Calculated properties

Within transition-state theory on r2SCAN+rVV10 (no better than guessing on published processes), the initial uptake of bis(ethylcyclopentadienyl)ruthenium after the inhibitor trimethoxy(propyl)silane (100 Pa; a full layer wherever it stays) on Ru(0001) (bare) vs. AlN(0001) (top Al sites: 3/4 NH2, 1/4 NH3) (precursor partial pressure 10 Pa) (remark: this method missed its lab check on sticking probabilities; first steps on ideal surfaces, not a film's selectivity; this approach missed its lab check on selectivity; uptake on AlN may be too low; uptake on Ru(0001) is rough) is found to have a log10 of the uptake rate on Ru(0001) over that on AlN (150 °C) of 21.9, a log10 of the uptake rate on Ru(0001) over that on AlN (250 °C) of 17.5 and a log10 of the uptake rate on Ru(0001) over that on AlN (350 °C) of 14.5.